According to PET-OMat-S (machine-learned potential), a copper-for-germanium substitution (Cu(Ge)) in WGe2 (I4/mmm, #139) (substitution level 1/18) has a substitution energy E_sub of 0.83 eV.